DFT results

crystal & space group & case & method & distance from the Gd atom to its nearest neighbour, O (charge +2) [Å] & displacement of the Gd atom from the lattice site (charge +2) [Å] & distance from the Gd atom to its nearest neighbour, O (charge +1) [Å] & displacement of the Gd atom from the lattice site (charge +1) [Å] \\
\hline
anatase TiO2 & I41/amd & Gd on Ti's site & HSE06 & 2.12 & 0.15 & 2.15 & 0.14 \\